Simulation summary

Task: estimate the RPBE//rev-vdW-DF2 result for P2(ads) on Rh(211) (remark: the same calculation in rev-vdW-DF2 missed its lab check; a pose with a barely broken bond is lower; some starts fell apart, so it may be short-lived).
Answer: formation energy w.r.t. PH3(g) + H2(g) -3.35 eV

Q: What does scalar-relativistic PBE0 give for an isolated system of one neutral sodium atom and one neutral silicon atom (ΔE = E_pair − ΣE_atom, lowest electronic state identified) (remark: not checked against measurements)?
A: The interatomic potential energy U(r) at r = 0.1 Å is 11448.6 eV, the interatomic potential energy U(r) at r = 0.125 Å is 8040.0 eV, the interatomic potential energy U(r) at r = 0.15 Å is 5940.7 eV, the interatomic potential energy U(r) at r = 0.2 Å is 3532.6 eV, the interatomic potential energy U(r) at r = 0.25 Å is 2232.7 eV and the interatomic potential energy U(r) at r = 0.3 Å is 1478.2 eV.

Task: estimate the PBEsol (partly with r2SCAN force constants) + T-matrix and Boltzmann transport result for a H_N center in wurtzite InN (P6_3mc) (net charge +2 per defect, number density 1 x 10^20/cm^3, scattering by free charge carriers excluded) (remark: the same calculation in r2SCAN missed its lab check on dopants that give free carriers; the defect's scattering is probably a little low; the host's gap nearly or wholly closes in this functional; rough, as an atom is too loosely held to be harmonic).
Answer: mean phonon-defect scattering rate τ⁻¹ at 0.5 THz from the force-constant perturbation VK alone 0.043 ns⁻¹, mean phonon-defect scattering rate τ⁻¹ at 1 THz from the force-constant perturbation VK alone 2.1 ns⁻¹, mean phonon-defect scattering rate τ⁻¹ at 1.5 THz from the force-constant perturbation VK alone 170 ns⁻¹, mean phonon-defect scattering rate τ⁻¹ at 2 THz from the force-constant perturbation VK alone 37 ns⁻¹, mean phonon-defect scattering rate τ⁻¹ at 3 THz from the force-constant perturbation VK alone 59 ns⁻¹ and mean phonon-defect scattering rate τ⁻¹ at 4 THz from the force-constant perturbation VK alone 72 ns⁻¹

Task: estimate the r2SCAN+rVV10 result for 2H-MoTe2 (monolayer, free-standing), defect: OH_Te.
Answer: stable charge state at midgap Fermi level 1 e

Q: What does ωB97X-D3(BJ) give for gaseous Fe(NO)2⁻ (doublet, anion of: dinitrosyliron) (remark: a species has a lower electronic state than the one used; the ion may have a lower form)?
A: The zero-point energy correction is 0.325 eV, the minimum harmonic frequency ω_min is 62 cm⁻¹ and the highest harmonic frequency is 1731 cm⁻¹.

Q: What does LC-ωPBE-D3(BJ)/SMD//B3LYP-D4 give for the aqueous Si(OSiH3)2(OH)-OSiH3 + H2O2 reaction (Si–O cleaved, etchant O–O bond preserved, SiO2 cluster model) (explicit solvation by 3 further H2O, 1 mol dm⁻³ etchant, associative mechanism as an alternative to the lowest route found) (remark: this method missed its lab check)?
A: The Gibbs free energy barrier at 25 °C (largest rise from the reactants or any preceding minimum) is 92.3 kJ mol⁻¹.

Q: What does r2SCAN+rVV10 give for the band of the O-H stretch of hydrogen-bonded OH bonded to Si (the lower in wavenumber of 2 such; one mode per cell) at the reacting site after the step O-SiH3* + H2O → O-SiH2(OH)* + H2 (earlier: SiH3(NiPr2) binds at O-H and loses NiPr2 as HNiPr2) on hydroxylated α-cristobalite SiO2(101) (single silanols, 4.9 OH/nm²) (supercell cross-section 1.6 nm²) (remark: such values missed their lab check in r2SCAN+rVV10; the product may have lower forms)?
A: The harmonic vibrational frequency is 3431 cm⁻¹ and the vibrational wavenumber in the harmonic approximation with hydrogen exchanged for deuterium is 2503 cm⁻¹.

Q: What does DD-PBE0 give for a molecule of O2 occupying an interstice of a low-density amorphous InGaZnO4 network (mass density 5.53 g/cm³) (adjacent to a void, where the charge 0 state is a triplet O2 molecule with no metal bound to either O, Fermi energy at the conduction band edge, relative to gaseous O2) (remark: a learned potential made the glass; not checked against measurements, and a related check on crystals missed; without dispersion; one site in one model)?
A: The formation energy at charge 0 is 0.61 eV and the formation energy at charge -2 is -1.40 eV.